Within hybrid DFT (HSE06), VCu3 in Pm-3m, no. 221 (remark: doubtful) is found to have a G_Hill of 42.65 GPa, a Hill Young's modulus E_H of 113.5 GPa, a Poisson's ratio (Hill) of 0.331, a speed of sound (longitudinal, polycrystalline) of 4.729 km/s, a polycrystalline shear wave velocity of 2.377 km/s and a Debye temperature Θ_D from the average sound velocity of 335.1 K.

Within PET-OMAD-S+D3(BJ) (machine-learned potential), LaInSe3 in R3m is found to have a ΔE_f of -1.03 eV per atom.

Within SevenNet-l3i5 (machine-learned potential), Nb5Mo4Co in P4/mmm, no. 123 is found to have a compression modulus of 217 GPa.

RbKPb2P2 in P3m1, no. 156 was studied in r2SCAN+SOC, where its volume equals 32.2 Å3/atom.

C2H4Sb4 in P21/c, no. 14 was studied in r2SCAN+D3(BJ), where its minimum first-shell distance around C equals 2.139 Å and its maximum distance from C to its first-shell neighbors equals 2.288 Å.

SrAg2S2 in P-3m1, no. 164 was studied in DFT-PBEsol, where its electron effective mass m* equals 0.14 m₀.

Co4AgNi in P-6m2, no. 187 was studied in DFT (r2SCAN), where its compression modulus equals 185 GPa.

Within DFT-PBEsol, RhCd3Cu4 in I4/mmm (on the lattice of RhAu3Cu4) is found to have a mean nearest-neighbour distance of 2.608 Å and an average Cd-site bond length (12 nearest neighbors) of 2.709 Å.

TlFeF6 in R-3, no. 148 was studied in hybrid DFT (HSE06), where its computed bandgap equals 4.15 eV.

C16H4Cl4N4 in P-1 was studied in rVV10 (remark: doubtful), where its reciprocal of the direction-averaged inverse hole effective mass equals 1.191 m₀.

NbNi7 in Fm-3m was studied in DFT-PBEsol, where its computed bandgap equals 0.00 eV.

Within TM, CoAu2SnIn in P3m1, no. 156 (non-spin-polarized) is found to have a density of states within about 0.4 eV of the Fermi energy of 0.752 states/eV per atom and an energy relative to the ferromagnetically initialized state of 80.33 meV per Co atom.

Within DFT (r2SCAN), Zr3In in P63/mmc is found to have a D_calc of 7.177 g/cm3, a mean nearest-neighbour distance of 3.125 Å, a length of lattice vector a of 6.317 Å, a lattice parameter c of 5.202 Å and an average Zr-site bond length (12 nearest neighbors) of 3.170 Å.

Within DFT-PBEsol, Sr4WSnO8 in P4/mmm (+3% uniaxial strain along [100]) is found to have a density of states within about 0.4 eV of the Fermi energy of 0.228 states/eV per atom, a strain energy per atom of 8.642 meV atom⁻¹ and a uniaxial stress (+ tensile, − compressive) of 6.099 GPa.

Co6GaAl5 in Cmmm was studied in DFT (r2SCAN), where its ΔE_f equals -0.48 eV per atom.

Within DFT (LDA), TiCo2 in I41/amd, no. 141 (remark: doubtful) is found to have a magnetic moment of 0.00 Bohr magnetons per atom.

Within MS-PBEl, Zr2TiCo3Cu6 in Cmcm, no. 63 (remark: doubtful: it includes the strain energy of another functional's geometry) is found to have a ΔE vs. Fmmm order of -2.945 meV atom⁻¹.

Within MS2, KFeO6Br in P312, no. 149 (under 5 GPa) is found to have a magnetic moment of 0.22 Bohr magnetons per atom.

Within DFT-PBEsol, Y6AgIn5 in Cmmm, no. 65 (uniaxial [001] strain of +1.6%, laterally clamped) is found to have a density of states within about 0.4 eV of the Fermi energy of 0.668 states/eV per atom.

Within PET-MAD-S 1.6 (machine-learned potential), GaBi4Se7 in P-3m1, no. 164 (remark: doubtful: it includes the strain energy of another functional's geometry) is found to have a ΔE_f of -0.41 eV per atom.

Within DFT-PBEsol, Sn2BeCd3Se6 in P3m1, no. 156 is found to have a ΔE_f of -0.36 eV per atom.

CdZn4S2Se3 in I-4m2, no. 119 was studied in DFT-PBEsol, where its lowest optical phonon frequency at Γ (imaginary shown as negative) equals 42.25 cm^-1.

Within hybrid DFT (HSE06), TiMoGe2Si2 in F222, no. 22 is found to have a compression modulus of 164 GPa.

Within vdW-DF, Zr2IrSi2 in Immm (remark: doubtful: the average over energy may be far from the value at the Fermi level itself, and can even change the other way) is found to have a density of states within about 0.2 eV of the Fermi energy of 0.571 states/eV per atom.